Computed values

formula & symmetry & case & method & remark & electron effective mass [electron masses] \\
\hline
Cu$_2$S & Pn$\bar{3}$m & - & GGA-PBEsol & - & 0.21 \\
Cd$_2$ZnSeTe$_2$ & Imm2 & - & DFT-LDA & - & 0.06 \\
In$_4$GaP$_5$ & Imm2 & +3% strain along [001], no Poisson relaxation & GGA-PBE & doubtful: the gap is so narrow that the bands may be inverted & 0.03 \\
PbSnHfZrO$_6$ & F$\bar{4}$3m & - & vdW-DF2 & - & 0.28 \\
Sr$_3$HfTi$_2$O$_9$ & P4/mmm & +1% (100) biaxial strain, out-of-plane dimension fixed & GGA-PBEsol & - & 0.62 \\
GaInBN$_3$ & P3m1 & - & r2SCAN meta-GGA & - & 0.19 \\
GeSiO$_4$ & I$\bar{4}$ & - & optB88-vdW & - & 0.58 \\
Al$_6$WO$_{12}$ & R$\bar{3}$ & - & DFT-LDA & doubtful & 6.02 \\